Simulation summary

When a Sc-for-Ga substitution in wurtzite GaN (P6_3mc) (1 in every 18 substituted) is calculated with DFT-PBEsol (remark: doubtful), the extinction coefficient k at 193 nm is 1.440.
We ran rev-vdW-DF2 on monoclinic ordered InGaTe1.5S1.5 (Cm) (remark: doubtful) and found that its extinction coefficient k at 193 nm is 2.191.
When Rb2Al2Se3S (P1) is calculated with DFT-PBEsol, the extinction coefficient k at 193 nm is 1.737 and the n∞ (orientational average) is 1.993.
When Be8SeO7 (P3m1) is calculated with DFT-PBEsol, the extinction coefficient k at 193 nm is 0.588, the n∞ (orientational average) is 1.940 and the birefringence (ne − no) is 0.054.
We ran DFT-PBEsol on Cd2Hg2Mg3Zn3Se10 (Pm) (remark: doubtful) and found that its extinction coefficient k at 193 nm is 1.778.